Simulation summary

Compound; Symmetry; Case; Theory; Result
monoclinic Sc2PdGe (100) surface; P21/m, no. 11; -; the study of adsorption in HSE06 (starting from r2SCAN's structures); DFT-HSE06 adsorption energy of atomic oxygen -2.027 eV
monoclinic Zr2Nb2C3 (31-1) surface; C2/m, no. 12; -; the study of adsorption in HSE06 (starting from r2SCAN's structures); DFT-HSE06 adsorption energy of atomic oxygen -2.188 eV
rock-salt ThN; Fm-3m; (100) surface, slab: large; the study of adsorption in HSE06 (starting from r2SCAN's structures); DFT-HSE06 adsorption energy of atomic oxygen -1.957 eV
Ta2Ir; P42/mnm; (100) surface; the study of adsorption in HSE06 (starting from r2SCAN's structures); DFT-HSE06 adsorption energy of atomic oxygen -2.492 eV
tetragonal PbSn4Te5 (001) surface; I4/mmm, no. 139; -; the study of adsorption in HSE06 (starting from r2SCAN+rVV10's structures); "DFT-HSE06 adsorption energy of atomic oxygen 2.00 eV; DFT-HSE06 adsorption energy of atomic sulfur 0.85 eV; oxygen adsorption energy minus sulfur adsorption energy with the HSE06 hybrid functional 1.14 eV"
Zr2RhGe2; C2/m; (20-1) surface; the study of adsorption in HSE06 (starting from r2SCAN's structures); DFT-HSE06 adsorption energy of atomic oxygen -1.325 eV
tetragonal Ca6Pd5 (001) surface; I4/mmm, no. 139; slab: large; the study of adsorption in HSE06 (starting from r2SCAN's structures); DFT-HSE06 adsorption energy of atomic oxygen -2.06 eV
monoclinic Sc4TaN5 (31-2) surface; C2/m, no. 12; -; the study of adsorption in HSE06 (starting from r2SCAN's structures); DFT-HSE06 adsorption energy of atomic oxygen -1.097 eV